Task: estimate the r2SCAN result for a (110) slab of RhSn₄ in I4₁/acd, tetragonal.
Answer: workfunction 4.4 eV